DFT results

Q: What does PET-OMAD-S (machine-learned potential) give for orthorhombic PbSi$_{2}$Ge$_{3}$ in C222 (-1.5% equibiaxial strain in (010))?
A: The average volume per atom is 23.8 Å³/atom.

Task: estimate the GGA-PBEsol result for rhombohedral SrAl$_{2}$ZrO$_{6}$ in R32.
Answer: average volume per atom 10.2 Å³/atom